With rev-vdW-DF2+SOC, we obtain for TaCo (space group Pm-3m, No. 221) (remark: not the ground state) a N(E) within ~0.2 eV of E_F of 1.103 states/eV per atom, a maximum site-projected spin moment of 1.362 μB and a maximum absolute m_orb over all atomic sites of 0.110 μB.

With SCAN, we obtain for NbRuIrCo (space group Pmmm, No. 47) a N(E) within ~0.2 eV of E_F of 0.736 states/eV per atom and a mean Fermi velocity ⟨v_F⟩ of 4.352 10⁵ m/s.

Calculations on MgRuGa (space group Pmmm, No. 47) (+0.8% biaxial strain in the (100) plane) with LDA (VWN) yield a N(E) within ~0.2 eV of E_F of 0.624 states/eV per atom and a mean Fermi velocity ⟨v_F⟩ of 4.340 10⁵ m/s.

With DFT-PBEsol, we obtain for SrYAu2Ga2 (space group P-3m1, No. 164) a N(E) within ~0.2 eV of E_F of 0.503 states/eV per atom, an isotropic shear modulus μ (Hill approximation) of 37.02 GPa, a VRH Young's modulus of 94.05 GPa, an elastic tensor component C11 of 156.1 GPa, an elastic tensor component C12 of 56.28 GPa and an elastic tensor component C13 of 35.70 GPa.

Calculations on MgCrO2 (space group P4/mmm) with LDA+SOC (remark: not the ground state) yield a N(E) within ~0.2 eV of E_F of 0.319 states/eV per atom, a maximum site-projected spin moment of 3.302 μB and a maximum absolute m_orb over all atomic sites of 0.032 μB.

Calculations on Ti2W (space group Cmcm) with OFR2 yield a N(E) within ~0.2 eV of E_F of 1.269 states/eV per atom.

With DFT-HSE06, we obtain for Co3Al2Ge2 (space group Immm, No. 71) (-0.5% biaxial strain in the (100) plane) a N(E) within ~0.2 eV of E_F of 0.279 states/eV per atom, an E_strained − E_unstrained of 0.639 meV per atom and an average in-plane normal stress (+ tensile, − compressive) of -1.511 GPa.

Calculations on ZrWGeS6 (space group P3m1) with r2SCAN+rVV10 yield a N(E) within ~0.2 eV of E_F of 0.203 states/eV per atom.

Calculations on TaVMoRu (space group F-43m, No. 216) with DFT-HSE06 yield a N(E) within ~0.2 eV of E_F of 0.270 states/eV per atom.

Calculations on Cu3Au-type Ni3Sn (+1.6% uniaxial strain along [001]) with SCAN+rVV10 yield a N(E) within ~0.2 eV of E_F of 0.652 states/eV per atom, a mean Fermi velocity ⟨v_F⟩ of 1.523 10⁵ m/s, an E_strained − E_unstrained of 1.355 meV per atom and an axial stress under uniaxial loading (tensile positive) of 2.337 GPa.

Calculations on AlB4N4P (space group R3m, No. 160) (+3.6% shear strain between [11-20] and [1-100]) with mBEEF yield a N(E) within ~0.2 eV of E_F of 0.017 states/eV per atom.

Calculations on TiRhCu2 (space group P4/nmm) with optPBE-vdW yield a N(E) within ~0.2 eV of E_F of 0.670 states/eV per atom.

Calculations on BaCuIn3 (space group Pm-3m) with DFT-r2SCAN yield a N(E) within ~0.2 eV of E_F of 0.638 states/eV per atom, an orientationally averaged unscreened plasma frequency of 6.143 eV and a ρ × λ (directional average) of 10.78 10⁻¹⁶ Ω m².

With optB86b-vdW, we obtain for Ti2CSi MAX phase (+1% biaxial strain in the (0001) plane) a N(E) within ~0.2 eV of E_F of 0.397 states/eV per atom, an E_strained − E_unstrained of 2.475 meV per atom and an average in-plane normal stress (+ tensile, − compressive) of 3.115 GPa.

Calculations on RuPt4 (space group R-3m) with r2SCAN+rVV10 yield a N(E) within ~0.2 eV of E_F of 1.308 states/eV per atom.

Calculations on Pd5Ag3 (space group Cmmm, No. 65) with AM05 yield a N(E) within ~0.2 eV of E_F of 0.858 states/eV per atom.